r²SCAN predicts that CuMn2S4 (I4_1/amd) has a lattice constant a of 6.996 Å and a cell parameter along the c axis of 9.898 Å. LDA gives Sc4SbTeSe2 (P2/m) a ΔHf of -1.5 eV/atom. GGA-PBEsol gives BaScAuS3 (Cmcm) a lattice constant a of 3.937 Å, a cell length b of 13.43 Å and a cell parameter along the c axis of 9.885 Å. r²SCAN gives a neutral vacancy on the Sn sublattice (8-fold site) in AgAu3Cu2Sn2 (Pm) (vs. pure elements, 32 atoms/cell) (remark: doubtful: it includes the strain energy of another functional's geometry) a defect formation enthalpy ΔHf of 0.6 eV. r²SCAN gives neutral interstitial Pb in CoO6PbRu (P312) (supercell of 27 atoms) a largest host-atom relaxation distance of 0.320 Å. GFN1-xTB (tight binding) gives a Sb dopant on a Ge site (site 5 of 7) in CGe7 (Imm2) (1/28 substitution) a calculated energy of the lowest unoccupied state relative to the highest occupied state of 0.000 eV. GGA-PBEsol predicts that Hf4SnC2Bi (P-6m2) (remark: doubtful) has a mean density of states in a window of roughly ±0.4 eV centred on EF of 0.384 states/eV per atom. HSE gives HfMo2Si2Zr (Pmn2_1) a mean density of states in a window of roughly ±0.4 eV centred on EF of 0.340 states/eV per atom. LDA predicts that a neutral vacancy on the Ni sublattice (5-fold site) in Ga4Ni3Y2Zn (P-4m2) (supercell of 30 atoms) has a mean density of states in a window of roughly ±0.4 eV centred on EF of 0.624 states/eV per atom. r²SCAN+SOC predicts that a Ta dopant on a Zr site (site 2 of 2) in AsAuC2Zr4 (P-6m2) (1/16 substitution) (remark: doubtful: it includes the strain energy of another functional's geometry) has a substitution energy of 0.8 eV. HSE gives the (001) surface of AlSiP3 (Pnma) (12.1 Å film) an electron affinity χ of 4.5 eV. GGA-PBEsol predicts that Ga3NiRh2 (P4/mmm) has a volume of 13 Å³ per atom. MACE-MPA-0+D3(BJ) (machine-learned potential) predicts that HgMg4SeTe4 (Imm2) has a θD from elastic constants of 174.7 K. HSE12s predicts that GaYZr2 (110) (Cmcm) (8.3 Å thick film) has a calculated band gap of 0.0 eV. GGA-PBEsol predicts that LaO6PbSb (11-20) (P312) (8.2 Å thick film) has a calculated smallest direct gap of 1.595 eV. r²SCAN+SOC predicts that a W dopant on a Hf site (6-fold site) in Hf10Sb4SnV (C2) (1/20 substitution) has a mean density of states in a window of roughly ±0.4 eV centred on EF of 0.700 states/eV per atom.